First-principles data

tetragonal AuIn2Sn2 (No. 139); PET-OMAD-S (machine-learned potential); Hill-averaged shear modulus GH 9.91 GPa; Hill Young's modulus EH 28.02 GPa; elastic modulus C11 70.71 GPa; elastic modulus C12 48.54 GPa; elastic modulus C13 48.81 GPa; elastic modulus C33 59.13 GPa
monoclinic SnSi3O8 (No. 5); rigid-ion Morse (force field); Hill-averaged shear modulus GH 21.66 GPa; Hill Young's modulus EH 37.65 GPa
cubic Al4P3N (No. 215); PBE+D3; Hill-averaged shear modulus GH 57.08 GPa; Hill Young's modulus EH 144.5 GPa; elastic modulus C11 155.4 GPa; elastic modulus C12 76.59 GPa; elastic modulus C44 73.19 GPa
rhombohedral MgCu4S4Se (No. 160); PET-OMat-S (machine-learned potential); Hill-averaged shear modulus GH 13.33 GPa; Hill Young's modulus EH 37.66 GPa; elastic modulus C11 93.44 GPa; elastic modulus C12 63.48 GPa; elastic modulus C13 56.42 GPa; elastic modulus C33 105.8 GPa
rhombohedral Mg2TiSiO6 (No. 146); MACE-MPA-0 (machine-learned potential); Hill-averaged shear modulus GH 94.05 GPa; Hill Young's modulus EH 237.7 GPa; elastic modulus C11 348.4 GPa; elastic modulus C12 134.3 GPa; elastic modulus C13 72.85 GPa; elastic modulus C33 275.9 GPa
Cs2FCl (R-3m); PBE; Hill-averaged shear modulus GH 6.98 GPa; Hill Young's modulus EH 18.22 GPa; elastic modulus C11 22.63 GPa; elastic modulus C12 11.43 GPa; elastic modulus C13 11.88 GPa
L21 Ni2ZnGe; PET-OMat-S (machine-learned potential); Hill-averaged shear modulus GH 33.55 GPa; Hill Young's modulus EH 93.48 GPa; elastic modulus C11 161.8 GPa; elastic modulus C12 138.3 GPa; elastic modulus C44 65.32 GPa; ν (Hill average) 0.393
orthorhombic TaNbN2 (No. 44), ordered, space group Imm2, 58% unlike pairs; PET-OMat-S (machine-learned potential); Hill-averaged shear modulus GH 219.4 GPa; Hill Young's modulus EH 539.5 GPa; ν (Hill average) 0.229; longitudinal sound velocity vl (polycrystalline) 7.417 km s⁻¹; isotropic aggregate VS 4.395 km s⁻¹; Debye temperature from elastic constants 651.0 K